formula	space group	method	result
NbTa₂V₃C₆	P6̄	PET-OMAD-S (machine-learned potential)	second-order elastic constant C44 108.2 GPa; maximum zone-centre vibrational frequency of the computational cell 758.9 cm-1; ΔH_mix relative to VTaC₂ (P6̄) and VNbC₂ (P6̄) 0.841 meV per atom
CuAg	R3̄m	PET-OMAD-S (machine-learned potential)	second-order elastic constant C44 39.34 GPa; Poisson's ratio (Hill) 0.358; longitudinal sound velocity vl (polycrystalline) 4.317 km s⁻¹; transverse elastic wave velocity in the polycrystal 2.032 km s⁻¹; Debye temperature from elastic constants 281.3 K
Cd6S5Te	P3m1	PET-OMat-S (machine-learned potential)	second-order elastic constant C44 14.38 GPa; Poisson's ratio (Hill) 0.349
D019 SnMg₃	-	PET-OMat-S (machine-learned potential)	second-order elastic constant C44 11.37 GPa; Poisson's ratio (Hill) 0.347; longitudinal sound velocity vl (polycrystalline) 4.152 km s⁻¹; transverse elastic wave velocity in the polycrystal 2.010 km s⁻¹; Debye temperature from elastic constants 237.6 K
Al₂CS	P3m1	PET-MAD-S 1.6+D3(BJ) (machine-learned potential)	second-order elastic constant C44 44.82 GPa; Poisson's ratio (Hill) 0.227; longitudinal sound velocity vl (polycrystalline) 8.376 km s⁻¹; transverse elastic wave velocity in the polycrystal 4.976 km s⁻¹; Debye temperature from elastic constants 662.8 K
Ga₃ScO₆	R3	PBE	second-order elastic constant C44 69.06 GPa; maximum zone-centre vibrational frequency of the computational cell 634.9 cm-1; Poisson's ratio (Hill) 0.315; longitudinal sound velocity vl (polycrystalline) 7.265 km s⁻¹; transverse elastic wave velocity in the polycrystal 3.773 km s⁻¹; Debye temperature from elastic constants 572.7 K
AlGa₃SrBa	P3m1	PET-OMAD-S (machine-learned potential)	second-order elastic constant C44 23.39 GPa; Poisson's ratio (Hill) 0.218; longitudinal sound velocity vl (polycrystalline) 3.955 km s⁻¹; transverse elastic wave velocity in the polycrystal 2.375 km s⁻¹; Debye temperature from elastic constants 261.0 K
ilmenite SnMgO₃	-	rigid-ion Morse (force field)	second-order elastic constant C44 53.99 GPa
BiYSSe₂	R3m	PET-OMat-S+D3(BJ) (machine-learned potential)	second-order elastic constant C44 13.93 GPa
Ti₂CO	R3̄m	MACE-MPA-0 (machine-learned potential)	second-order elastic constant C44 100.7 GPa
Sn₂Zn₄SiGeO₁₂	R3	MACE-MPA-0+D3(BJ) (machine-learned potential)	second-order elastic constant C44 87.98 GPa; maximum zone-centre vibrational frequency of the computational cell 731.6 cm-1; Poisson's ratio (Hill) 0.301; longitudinal sound velocity vl (polycrystalline) 7.152 km s⁻¹; transverse elastic wave velocity in the polycrystal 3.818 km s⁻¹; Debye temperature from elastic constants 583.4 K
NbTaLi₂O₆	R3	PBEsol	second-order elastic constant C44 74.47 GPa; Poisson's ratio (Hill) 0.238; longitudinal sound velocity vl (polycrystalline) 6.070 km s⁻¹; transverse elastic wave velocity in the polycrystal 3.560 km s⁻¹; Debye temperature from elastic constants 536.5 K